[r2SCAN+rVV10] coherent epitaxial Fe film on Cu(100), 2 monolayers: work function = 4.90 eV, closest film–substrate contact to Cu, first film layer = 2.59 Å, Bader atomic charge averaged over the first layer = 0.15 e, surface-layer spin moment per atom, magnitude, from Hirshfeld analysis = 2.97 Bohr magnetons, surface-layer d-band centre with respect to the Fermi level = -1.18 eV
[optB88-vdW//r2SCAN+rVV10] AlN(0001) with every outermost Al atom capped, 75% by NH2 and 25% by NH3, bis(cyclopentadienyl)ruthenium adsorbed, 1.00 nm² cell (remark: not checked against measurements; the polar slab has an unscreened field): adsorption energy of the intact molecule, negative when bound = -0.65 eV
[r2SCAN] amorphous indium gallium zinc oxide (In:Ga:Zn = 4:2:3 in atomic ratio) with interstitial hydrogen, charge +1, as a hydroxyl whose O is bonded to In at 2.08 Å, In at 2.20 Å, with the next O 1.96 Å from H (remark: a learned potential made the glass; this method's wavenumbers just missed their lab check): harmonic vibrational frequency of the O-H stretch = 3588 cm^-1, r(O–H) = 0.971 Å, net Bader charge of H = 0.57 e
[DD-r2SCAN + one-dimensional multiphonon theory with HSE06 coupling] Si, Sn_Si-Pt_Si associate, net spin 1 μB at charge +1 and 0 μB at charge 0 (remark: the spin is unsure; from an extrapolated curve; such values missed their lab check badly, and real capture can be far faster): direct multiphonon hole capture cross-section at room temperature, charge state 0 = 2.2e-15 cm²